GGA-PBEsol predicts that tetragonal Bi1 Li1 O6 Ti2 (space group #99) has an average volume per atom of 12.5 Å^3/atom.